Computed values

an unsupported (011) nanosheet comprising 8 cationic layers of orthorhombic Pca21-Hf<sub>0.5</sub>Zr<sub>0.5</sub>O<sub>2</sub> (P ∥ c, alternating Hf/Zr planes, 2 H<sub>2</sub>O(ads)/37 Å² on each face) was studied in r²SCAN+rVV10 (remark: not checked against measurements; it may have no barrier to the lower form; only metastable), where its mid-film polar off-centering as a proportion of bulk, measured along the bulk off-centering direction equals 65 %, its magnitude of the cation off-centring relative to the anions, parallel to the surface, at the centre of the film equals 0.196 Å and its polar displacement Δz (cation minus anion) in the central layers of the slab, toward the positive surface equals 0.069 Å. Within r²SCAN+rVV10, an unsupported (101) nanosheet comprising 12 cationic layers of orthorhombic Pca21-ZrO<sub>2</sub> (polar direction c, 37 Å² surface cell with 1 H⁺ attached to the negative face and 1 OH⁻ to the positive face) (remark: not checked against measurements) is found to have a mid-film polar off-centering as a proportion of bulk, measured along the bulk off-centering direction of 106 %, a magnitude of the cation off-centring relative to the anions, parallel to the surface, at the centre of the film of 0.210 Å and a polar displacement Δz (cation minus anion) in the central layers of the slab, toward the positive surface of 0.224 Å. an unsupported (101) nanosheet comprising 4 cationic layers of orthorhombic Pca21-HfO<sub>2</sub> (polar direction c, 36 Å² surface cell with 1 H⁺ attached to the negative face and 1 OH⁻ to the positive face) was studied in r²SCAN+rVV10 (remark: not checked against measurements), where its mid-film polar off-centering as a proportion of bulk, measured along the bulk off-centering direction equals 128 %, its magnitude of the cation off-centring relative to the anions, parallel to the surface, at the centre of the film equals 0.241 Å and its polar displacement Δz (cation minus anion) in the central layers of the slab, toward the positive surface equals 0.278 Å.